Computed values

T2-phase sodium niobate, +2% biaxial strain in the (110) plane, other dimensions held by DFT (PBE) (remark: doubtful) → electron effective mass 0.42 m_e
3R-MoSSe, +2% uniaxial strain along [11-20], other dimensions held by GFN1-xTB (tight binding) (remark: doubtful) → electron effective mass 0.88 m_e
In4GaP4As (space group Cm), +2% biaxial strain in the (001) plane, other dimensions held by DFT (PBEsol) (remark: doubtful: the gap is so narrow that the bands may be inverted) → electron effective mass 0.02 m_e
monoclinic lanthanum yttrium oxide (space group C2/m), -1% biaxial strain in the (001) plane by mBJ → electron effective mass 3.01 m_e
cubic Ba1 Ca1 O6 Ti2 (space group Fm-3m) by vdW-DF-cx → electron effective mass 0.55 m_e
orthorhombic Ge5 Si1 (space group Imm2), +1.5% biaxial strain in the (001) plane by mBJ (remark: doubtful) → electron effective mass 0.15 m_e
Hf3ZrO8 (space group P-42m), -3% uniaxial strain along [001] by DFT (r2SCAN) → electron effective mass 0.86 m_e
SiC (space group P-6m2), +3.6% biaxial strain in the (0001) plane, other dimensions held by rev-vdW-DF2 → electron effective mass 0.36 m_e [measured: unstrained SiC (α, wurtzite, P63mc): electron mass = 0.6 m_e]
trigonal S1 Se1 Zn2 (space group P3m1), +1% biaxial strain in the (0001) plane, other dimensions held by PBE+D3(BJ) → electron effective mass 0.14 m_e
GaAlAs2 (space group P3m1), +3.6% biaxial strain in the (0001) plane by DFT (r2SCAN) → electron effective mass 0.14 m_e
tetragonal Ba1 Hf2 O6 Sr1 (space group P4/mmm) by DFT-LDA → electron effective mass 0.45 m_e
orthorhombic zinc silicon nitride (space group Pna2$_{1}$), +1% uniaxial strain along [100] by optB88-vdW → electron effective mass 0.33 m_e
cubic Ag1 Cl6 Cs1 K1 Sc1 (space group F-43m) by DFT (PBE) (remark: doubtful) → electron effective mass 3.16 m_e
orthorhombic Bi1 Cu1 O2 (space group Immm), -1.5% biaxial strain in the (010) plane by vdW-DF-C09 → electron effective mass 0.33 m_e
YGa2AlAs4 (space group Pm) by AM05 (remark: doubtful: the gap is so narrow that the bands may be inverted) → electron effective mass 0.05 m_e
tetragonal water (space group P4$_{2}$nm), +2.4% uniaxial strain along [001] by r2SCAN+D3(BJ) → electron effective mass 0.45 m_e
monoclinic Ge1 K2 O4 Pb1 (space group C2) by DFT (r2SCAN) → electron effective mass 1.24 m_e
MgHgZn4S6 (space group R3m) by DFT-LDA → electron effective mass 0.16 m_e
tetragonal Ba3 O7 Pb2 (space group I4/mmm) by DFT (r2SCAN) → electron effective mass 0.34 m_e
orthorhombic gallium vanadate (space group Cmmm) by DFT (PBEsol) → electron effective mass 0.70 m_e
tetragonal Nb1 O6 Pb2 Y1 (space group P4/mmm), on the lattice of ScPb2NbO6 by DFT (PBEsol) → electron effective mass 0.44 m_e
Ba1 Br1 I1, two-dimensional structure by DFT (PBE) → electron effective mass 0.91 m_e
trigonal Cd1 S2 Zn1 (space group P3m1), at 6 GPa by r2SCAN+SOC → electron effective mass 0.19 m_e
orthorhombic Al2 Br8 K1 Rb1 (space group Cmmm) by DFT-LDA → electron effective mass 0.31 m_e
spinel silicon nitride, -1.6% biaxial strain in the (110) plane by DFT (r2SCAN) → electron effective mass 0.39 m_e [measured: Si3N4 (amorphous): electron mass = 0.5 m_e (film, approximate value)]
InS, sheet by DFT (PBEsol) → electron effective mass 0.24 m_e
monoclinic Ge2 O3 Zn1 (space group C2/m) by DFT-LDA (remark: doubtful) → electron effective mass 0.79 m_e
orthorhombic Ge1 O6 Si2 (space group C222), +1.5% biaxial strain in the (001) plane by DFT (PBEsol) → electron effective mass 0.53 m_e
MgInAlO4 (space group R3m), +2% uniaxial strain along [1-100] by PBE+D3(BJ) → electron effective mass 0.30 m_e
orthorhombic Al2 Lu1 O6 Y1 (space group Imm2) by DFT-LDA → electron effective mass 0.77 m_e
In7P6As (space group R3m), -0.8% biaxial strain in the (0001) plane by DFT (PBEsol) (remark: doubtful: the gap is so narrow that the bands may be inverted) → electron effective mass 0.03 m_e
delafossite ScCuO$_{2}$ (space group R-3m), +2.25% shear strain between [11-20] and [1-100] by PBEsol+D3(BJ)-ATM (remark: doubtful) → electron effective mass 0.62 m_e